Simulation summary

We ran hybrid DFT (HSE06) on Y4Al2O in I4/mmm and found that its lowest optical phonon at the zone centre (negative if imaginary) is 72.06 cm⁻¹.

When rhombohedral palladium nickel bromide (PdNiBr6) in R-3, No. 148 is calculated with DFT (PBEsol) (remark: not the ground state; doubtful), the elastic constant C44 is 17.76 GPa, the Poisson's ratio (Hill average) is 0.276, the longitudinal speed of sound in a polycrystal is 2.755 km/s, the transverse speed of sound in a polycrystal is 1.532 km/s and the elastic Debye temperature is 177.9 K.